Simulation summary

[r²SCAN+rVV10] Sc3Cu2Ga in P-3m1, (0001) surface: γ_surf = 1.61 J/m²
[HSE06] orthorhombic Y2WO6 in P212121, #19: calculated minimum direct energy gap = 4.85 eV
[r²SCAN+rVV10] monoclinic KNd2NbO6 in C2/m, #12 (remark: 4f moments left out): net magnetization = 0.00 μB/atom
[r2SCAN] cubic PdCdSb in F-43m, #216: formation energy = -0.37 eV atom⁻¹
[r2SCAN] BaSc2Si3O10 in P21/m: bulk modulus K = 118 GPa
[r2SCAN] layered hexagonal MgMoN2 (remark: or more): maximum directional electron effective mass = 50 m_e
[r²SCAN+rVV10] orthorhombic Cu2CdSiTe2S2 in Fmm2, #42: mass density = 5.31 g/cm^3, energy relative to competing phases = 73 meV atom⁻¹, E_coh = 3.55 eV atom⁻¹
[r²SCAN+rVV10] triclinic Hg7Cd16RhSe16S8 in P1, #1: atomic volume = 27.2 A^3/atom
[r2SCAN] monoclinic Pb4Zr3TiO12 in Pm, #6: G-modulus = 52 GPa, Young's modulus of elasticity = 138 GPa
[scattering in proportion to the density of states in r²SCAN with spin-orbit coupling] orthorhombic Rb3AuPb4 in Pmmn, #59, temperature: 300, doping: 20: thermoelectric power for 10²⁰ electrons/cm³ at 300 K assuming a relaxation time inversely proportional to the density of states = -98 uV/K, Seebeck coefficient α at 300 K for 10²⁰ cm⁻³ hole doping with relaxation time τ ∝ 1/DOS = 125 uV/K
[r2SCAN] orthorhombic Sc5As2S in Pnma, #62: formation energy = -1.35 eV atom⁻¹
[r2SCAN] tetragonal Ti4TaGe3(112) surface in I4/mcm, #140: work function φ = 3.86 eV
[r2SCAN] cubic Th3Ni3Ge4 in I-43d, #220: atomic volume = 19.8 A^3/atom
[r2SCAN] Mo3Be2B2 in Immm, (112) surface: work function φ = 4.85 eV
[r²SCAN+rVV10] tetragonal AgCuZnSnTe4 in I-4, #82: mass density = 6.03 g/cm^3, energy relative to competing phases = 22 meV atom⁻¹, E_coh = 3.04 eV atom⁻¹
[HSE06] cubic inverse perovskite Ba3SbN: calculated minimum direct energy gap = 0.53 eV, calculated SOC-corrected band gap = 0.50 eV
[r²SCAN+rVV10] Sr3B2N4 in Pm-3m: bulk modulus K = 80 GPa
[r²SCAN+rVV10] orthorhombic LiTiO(AsO4) in Pnma, #62: mass density = 3.82 g/cm^3, energy relative to competing phases = -4 meV atom⁻¹, E_coh = 5.36 eV atom⁻¹
[HSE06] monoclinic Al2Se3 in Cc, #9: formation energy = -0.99 eV atom⁻¹ [experiment: formation enthalpy = -566.9 kJ/mol, or -1.175 eV/atom (monoclinic, 298.15 K)]
[r²SCAN+rVV10] monoclinic ZnH6C5O4 in P2/c, #13: bulk modulus K = 20 GPa
[PBE0] triclinic La4RuSi5O18 in P1, #1: net magnetization = 0.00 μB/atom
[HSE06] Ge2Te3 in P-1: calculated band gap = 1.73 eV
[r2SCAN] cubic Co3Al in Fm-3m, #225: calculated band gap = 0.00 eV
[r2SCAN] orthorhombic LiTa5Ru6(100) surface in Immm, #71: γ_surf = 2.45 J/m²
[r2SCAN] monoclinic Zr4Cu2In5(100) surface in P2/m, #10: work function φ = 4.51 eV
[r²SCAN+rVV10] cubic ScIr3B(210) surface in Pm-3m, #221: work function φ = 4.55 eV
[the study of a defect (r²SCAN+rVV10, against HSE06's band edges)] HfSe2 in P-3m1, interstitial As: defect formation enthalpy at mid-gap E_F under the growth conditions most favourable to the defect = 1.67 eV, energy to form the interstitial from its elemental reservoir at a mid-gap Fermi level = 1.67 eV
[r2SCAN] tetragonal Mn6AlGe(112) surface in P4/mmm, #123: γ_surf = 1.40 J/m²
[r2SCAN] orthorhombic Hf3FeN(130) surface in Cmcm, #63: work function φ = 3.91 eV
[r2SCAN] LiZn12 in I4/mmm: mass density = 6.75 g/cm^3, energy relative to competing phases = 36 meV atom⁻¹, E_coh = 1.51 eV atom⁻¹, electronic DOS g(E_F) = 0.34 per eV per atom
[r2SCAN] tetragonal CaPd4Sb2 in P42/mnm, #136: atomic volume = 19.5 A^3/atom
[r2SCAN] tetragonal LaAg4Zn2 in I4/mmm, #139: formation energy = -0.20 eV atom⁻¹